Calculated properties

crystal & symmetry & method & result & experimental value \\
\hline
monoclinic Ga$_{2}$Au$_{8}$Si & C2/m & r²SCAN & unscreened Drude plasma energy 5.43 eV; lowest principal unscreened plasma frequency 5.14 eV; plasmonic FOM (−Re ε/Im ε) at 633 nm 0.85; solar energy absorption of an opaque layer 26 %; luminous transmittance of a 10 nm thick film 19 %; spectral extent of optical hyperbolicity 0.00 eV & - \\
rhombohedral ZnPtNi$_{2}$Sc$_{4}$ & R$\bar{3}$m & r²SCAN & absolute value of the nuclear quadrupole coupling constant of zinc 2.04 MHz; highest ν$_{NQR}$(Zn) 0.612 MHz & - \\
rhombohedral Cr$_{8}$GaZn$_{3}$S$_{16}$ & R3m & HSE & calculated E$_{g}$ 0.0 eV & - \\
orthorhombic ZnICl & Cmmm & HSE & calculated smallest direct gap 4.30 eV; bandgap calculated with spin–orbit coupling (SOC) 4.07 eV; calculated minimum direct band gap with spin-orbit coupling 4.07 eV & - \\
triclinic C$_{10}$H$_{11}$ClN$_{3}$O$_{4}$P & P$\bar{1}$ & r2SCAN+rVV10 & volume 11 Å³/atom & - \\
rhombohedral YTlSe$_{2}$ & R$\bar{3}$m & r2SCAN+rVV10 & modulus of elasticity in shear 26.8 GPa; E 67.3 GPa; ν 0.26; crystal density 6.56 g/cm3; incompressibility K 45.9 GPa; universal anisotropy index A^U 0.78 & YTlSe2 (monoclinic): density 6.34 g/cm³ (X-ray) \\
Cr3Am(BO3)4 & C2 & r2SCAN+U & average electron effective mass 45.00 m_0 & - \\
LiRhAl2 & Fm-3m & r²SCAN & number of electrons in occupied 4d states per Rh atom 8.6; centroid of the occupied Rh 4d PDOS (E$_{F}$ = 0) -2.99 eV; number of electrons in occupied 3p states per Al atom 2.2; centroid of the occupied Al 3p PDOS (E$_{F}$ = 0) -3.55 eV & - \\